Simulation summary

Formula  Symmetry  Case  Method  Formation energy [eV]
Mg$_{7}$Be$_{16}$N$_{15}$  P$\bar{3}$1m, #162  neutral nitrogen monovacancy, nitrogen-rich environment  DFT (r2SCAN)  5.13
cubic BaZrO3  Pm-3m  neutral O vacancy, O-rich  hybrid DFT (HSE06)  6.70
K$_{5}$LaBi$_{4}$Te$_{10}$  I4$_{1}$/a, #88  neutral tellurium monovacancy, tellurium-rich environment  r2SCAN+rVV10  2.22
Al$_{20}$AsN$_{19}$  Pm, #6  neutral nitrogen monovacancy, nitrogen-rich environment  DFT (r2SCAN)  4.31
FeNiGa  P-3m1  neutral Fe vacancy, Fe-rich  DFT (r2SCAN)  0.08
La$_{7}$Cu$_{6}$RhO$_{21}$  R$\bar{3}$, #148  neutral copper monovacancy, copper-rich environment  DFT (r2SCAN)  3.03
NaPb$_{2}$BiSe$_{4}$  C2/m, #12  neutral lead monovacancy, lead-rich environment  r2SCAN+rVV10  2.50
Ni$_{9}$Al$_{6}$Si$_{10}$  Imm2, #44  neutral nickel monovacancy, nickel-rich environment  DFT-PBEsol  0.36
K$_{2}$CaAu$_{3}$As$_{3}$  P6$_{3}$/mmc, #194  neutral calcium monovacancy, calcium-rich environment  DFT (r2SCAN)  4.49
lead bismuth iridium oxide Pb2BiIr3O11  Pn-3  neutral O vacancy, O-rich conditions  DFT (r2SCAN)  0.16
Sr4SnTeSe  I212121  neutral Se vacancy, Se-rich  r2SCAN+rVV10  4.88
CsBeSiH5  C2/m  neutral Si vacancy, Si-rich  r2SCANh  0.14